DFT results

potassium tetracyanoplatinate(II) (Pccn) by HSE06 => calculated direct band gap 2.61 eV, calculated band gap with SOC 2.45 eV
NiRb2As2 (Cmcm) by HSE06 => calculated direct band gap 1.59 eV, calculated band gap with SOC 1.55 eV
PNF2 (Cmc2_1) by HSE06 => calculated direct band gap 7.68 eV
wurtzite-stannite HgCu2GeS4 by HSE06 => calculated direct band gap 1.19 eV, calculated band gap with SOC 1.18 eV; vs experiment: band gap 1.6 eV (high-temperature orthorhombic)